AgPt$_{3}$O$_{4}$ [Pm$\bar{3}$n, cubic] by DFT-r2SCAN → density 13.17 g cm⁻³, energy of cohesion 4.36 eV/atom, DOS at the Fermi level 0.216 per eV per atom
CsLiFe$_{2}$S$_{4}$ [Cm, monoclinic] by DFT-r2SCAN → ΔH$_{f}$ -0.91 eV/atom
K2PtC2 [P-3m1] by r2SCAN+rVV10 → density 4.26 g cm⁻³, decomposition energy (negative if stable) -47 meV per atom, energy of cohesion 4.82 eV/atom
Ra$_{2}$MgTeO$_{6}$ [R$\bar{3}$m, rhombohedral] by DFT-HSE06 → calculated minimum vertical gap between the valence and conduction bands 4.50 eV
Cs$_{2}$PdBr$_{5}$ [I4mm, tetragonal] by HSEsol → calculated minimum vertical gap between the valence and conduction bands 1.64 eV, density 4.32 g cm⁻³, decomposition energy (negative if stable) 46 meV per atom
Na$_{2}$MnI$_{4}$ [I$\bar{4}$2m, tetragonal] by DFT-r2SCAN → ΔH$_{f}$ -1.14 eV/atom
lanthanum diiodide (LaI$_{2}$) [I4/mmm, tetragonal] by DFT-PBE → ΔH$_{f}$ -1.43 eV/atom
MgSiH$_{2}$F$_{8}$ [P$\bar{1}$, triclinic] by r2SCAN+rVV10 → ΔH$_{f}$ -2.96 eV/atom
TlLuZr$_{2}$S$_{6}$ [P6$_{3}$/mcm, hexagonal] by r2SCAN+rVV10 → magnetic moment per atom 0.00 Bohr magnetons per atom
CsGaS$_{2}$-mC16 by DFT-HSE06 → calculated minimum vertical gap between the valence and conduction bands 4.38 eV
Fr$_{2}$TeAt$_{6}$ [P6$_{3}$mc, hexagonal] by r2SCAN+rVV10 → magnetic moment per atom 0.00 Bohr magnetons per atom
Ba$_{2}$CrNpO$_{6}$ [P4/mmm, tetragonal] by DFT-r2SCAN → max. atomic moment 2.44 Bohr magnetons, net magnetization 0.00 T, E(lowest non-FM order) − E(FM) -34 meV per magnetic atom
BaMnP$_{2}$ [P2$_{1}$/m, monoclinic] by DFT-r2SCAN → magnetic moment per atom 0.00 Bohr magnetons per atom
Cs$_{6}$PtSeI$_{2}$ [P4mm, tetragonal] by r2SCAN+rVV10 → magnetic moment per atom 0.00 Bohr magnetons per atom
MoCl3 [P-1] by r2SCAN+rVV10 → max. atomic moment 1.62 Bohr magnetons, net magnetization 0.00 T, E(lowest non-FM order) − E(FM) -254.9 meV per magnetic atom
Y6NiC3 [P-3m1] by DFT-r2SCAN → volume 21.9 A^3/atom
K$_{3}$YCl$_{6}$ [Fm$\bar{3}$m, cubic] by r2SCAN+rVV10 → density 2.09 g cm⁻³, decomposition energy (negative if stable) 113 meV per atom, energy of cohesion 3.90 eV/atom
disilver oxide (Ag$_{2}$O) [P$\bar{3}$m1, trigonal] by DFT-PBE → density 8.72 g cm⁻³, decomposition energy (negative if stable) 151 meV per atom, energy of cohesion 2.66 eV/atom, DOS at the Fermi level 0.76 per eV per atom; vs experiment: Ag2O (Pn-3m): density = 7.14 g/cm³ (298 K), cohesive energy = 849.32 kJ/mol (enthalpy of atomisation at 298 K)
magnesium iodate (Mg(IO$_{3}$)$_{2}$) [P2$_{1}$, monoclinic] by diffusion Monte Carlo on cohesion (with LDA's fixed nodes, against r2SCAN+rVV10) → diffusion Monte Carlo correction to the cohesive energy -0.26 eV/atom
WMoTe$_{4}$ [P$\bar{3}$m1, trigonal] by r2SCAN+D4 → volume 25.9 A^3/atom
Eu$_{2}$CdPb [Fm$\bar{3}$m, cubic] by DFT-r2SCAN → density 8.37 g cm⁻³, decomposition energy (negative if stable) -24 meV per atom, energy of cohesion 2.67 eV/atom, DOS at the Fermi level 0.40 per eV per atom
ScMgCuHg [P4/nmm, tetragonal], spin polarization neglected by DFT-r2SCAN → ΔH$_{f}$ -0.31 eV/atom
MgFeO2(OH) [P-3m1] by r2SCAN+rVV10 → ΔH$_{f}$ -1.97 eV/atom
EuMn$_{2}$Si$_{2}$ [I4/mmm, tetragonal] by DFT-r2SCAN → ΔH$_{f}$ -0.55 eV/atom